compound, case, theory, remark, energy barrier for the surface reaction from the adsorbed initial state [eV]
reaction Ru(dmbd)(CO)* → Ru(dmbd)* + CO* on Ru(10-15), "dmbd: 2,3-dimethylbutadiene", optB88-vdW//rev-vdW-DF2, the same calculation in rev-vdW-DF2 missed its lab check, 0.25
reaction Ni(iPr-dad)* → Ni(CH3CH(CH3)NCHCHNC(CH3)CH3)* + H* on Al/Ni-terminated NiAl(110), "iPr-dad: 1,4-diisopropyl-1,4-diazabutadiene", r²SCAN+rVV10//rev-vdW-DF2, the same calculation in rev-vdW-DF2 missed its lab check, 0.53
the reaction SiCl3N(C(CH3)(NCH3))(CH3)* → SiCl2N(C(CH3)(NCH3))(CH3)* + Cl* on Ni-terminated δ-Ni2Si(100) (axes b < a < c), -, optB88-vdW//rev-vdW-DF2, "the same calculation in rev-vdW-DF2 missed its lab check; a lower, chelated state may have been missed; DFT didn't follow the whole path", 0.38
reaction Mo(OH)* → Mo* + OH* on Mo/Si-terminated tetragonal MoSi2(110), -, rev-vdW-DF2, this method missed its lab check, 0.87